{"formula": "low-density amorphous InGaZnO4 (4.75 g/cm³)", "case": "Ga atom (neighbours O at 1.84, 1.85 and 1.86 Å; H at 1.59 Å; nearest metal Zn at 2.88 Å; 1.59 Å from the defect) at an O vacancy holding one H (charge -1; as H on metal; the missing O was bonded to 1 In and 2 Ga; nearest metals Ga at 1.6 Å, Ga at 1.8 Å, In at 2.3 Å, Zn at 3.2 Å and Zn at 3.2 Å)", "xc": "HSE06 ΔSCF on r2SCAN geometries", "remark": "not checked against measurements; a learned potential made the glass; metals trap two of the electrons, and in HSE06 such forms are almost never as stable as charge +1; without the cell's charged background, about 0.2 eV higher per unit of positive charge", "core-level Ga 2p binding-energy shift (relative to its element's mean in the defect-free film) [eV]": -0.31}